According to r²SCAN, orthorhombic strontium hafnium selenide Sr$_{2}$HfSe$_{4}$ in Pbam, no. 55 has an orientationally averaged effective hole mass (harmonic average) of 0.501 m_e.
According to GGA-PBEsol, trigonal ordered Hg$_{0.5}$Zn$_{0.5}$S in P3m1, no. 156 (remark: doubtful: the gap is so narrow that the bands may be inverted) has an orientationally averaged effective hole mass (harmonic average) of 0.147 m_e.